* kesterite Cu2ZnGeS4, Te incorporated on the Cu sublattice (Te_Cu) (site 2 of 2), 1 out of 8: DFT (PBEsol) (remark: doubtful: the moment doesn't fit the electron count, so bands are partly filled on this k-mesh) total magnetic moment per cell 0.706 Bohr magnetons, largest local magnetic moment (spin contribution) 0.138 Bohr magnetons
* Nb2Rh5Pt5 in C2/m: DFT (PBEsol) lowest zone-center optical phonon frequency (negative if imaginary) 100.0 cm⁻¹
* TiVPtSe6 in Cm, two-dimensional crystal, 2 ML: HSE06+D3(BJ) (remark: doubtful: the run may have ended in a false, metastable or unconverged electronic or spin state) magnetic moment per atom 0.12 Bohr magnetons per atom
* Y2CdSe4 in I41/amd, S incorporated on the Se sublattice (S_Se), 1 out of 16: DFT (PBEsol) ΔE_sub -0.33 eV
* PtSi2(110) surface in Pnnm, 12.3 Å thick: WC calculated bandgap energy 0.00 eV
* NbWMo2 in Immm, (100) surface, 7.9 Å film: r2SCAN+SOC E_vac − EF 3.99 eV
* Fe3Si in Fm-3m, In substituting for Si, 12.5% In: mBEEF density of states N(E) averaged over approximately EF ± 0.4 eV 0.784 states/eV per atom, spin polarization near the Fermi level -35.31 %
* LiFeAl2O6 in C2/m, (010) surface, 16.8 Å film: hybrid DFT (HSE06) (remark: not the ground state) magnetic moment per atom 0.30 Bohr magnetons per atom
* Si2GeO6 in C2: DFT (r2SCAN) average volume per atom 12.9 Å3/atom
* TiMo8(010) surface in C2/m, 8.8 Å thick: hybrid DFT (HSE06) E_vac − EF 4.55 eV
* Zn4STe3 in R3m, I incorporated on the Te sublattice (I_Te) (site 2 of 3), 1 out of 12: DFT (PBEsol) calculated width of the largest electronic gap close to EF 0.434 eV, calculated HOMO-LUMO energy gap ΔEHL 0.000 eV
* ScNi, film, in (110) orientation,, thickness: approx. 9 Å: vdW-DF-C09 density of states N(E) averaged over approximately EF ± 0.2 eV 0.638 states/eV per atom
* BaHfP2(11-20) surface in R-3m, 3.9 Å thick: DFT (PBEsol) specific surface energy 0.69 J m-2
* Hf2Si in I4/mcm, Sc substituting for Hf, 1 in 16: PET-OMAD-S (machine-learned potential) ΔE_sub 0.24 eV
* Y2NO in R-3m: SevenNet-0 (machine-learned potential) average volume per atom 14.5 Å3/atom
* YInSe2 in R-3m, Ba incorporated on the Y sublattice (Ba_Y), 1 out of 7: DFT (r2SCAN) cell length a 4.231 Å, c 22.61 Å, average of the 6 shortest interatomic distances from the doping site 3.189 Å, ΔV_atom/V_atom 2.097 %
* SrAu2Zn2 in I4/mmm, Cd incorporated on the Zn sublattice (Cd_Zn), dopant: Cd, 10%: hybrid DFT (HSE06) density of states N(E) averaged over approximately EF ± 0.4 eV 0.358 states/eV per atom
* Pb5SnS2Te4 in Pm, neutral antisite Pb on the Te sublattice (Pb_Te) (site 3 of 4), 24-site supercell: r2SCAN+rVV10 (remark: doubtful: the moment doesn't fit the electron count, so bands are partly filled on this k-mesh) total magnetic moment per cell 1.852 Bohr magnetons, largest local magnetic moment (spin contribution) 0.482 Bohr magnetons
* La8Al2Ge in C2/m: r2SCAN+SOC (remark: doubtful: it includes the strain energy of another functional's geometry) ΔEf -0.34 eV atom⁻¹
* CaMgIn(10-10) surface in P-62m, 20.7 Å thick: hybrid DFT (HSE06) (remark: doubtful) density of states N(E) averaged over approximately EF ± 0.2 eV 0.474 states/eV per atom
* AuAg2Sn in I-4m2, Cd substituting for Au, 1 in 8: PET-OMAD-S (machine-learned potential) ΔE_sub 0.20 eV
* ScTiAg4(110) surface in P4/mmm, 9.7 Å thick: DFT (PBEsol) density of states N(E) averaged over approximately EF ± 0.2 eV 0.691 states/eV per atom, spin polarization near the Fermi level 0.03 %, largest local magnetic moment (spin contribution) 1.032 Bohr magnetons
* Al4As3P in Pm-3m: DFT (PBEsol) bulk elastic modulus 93 GPa
* MgSbSe2Br in C2/m, (010) surface, 7.9 Å film: hybrid DFT (HSE06) VBM depth below vacuum 6.29 eV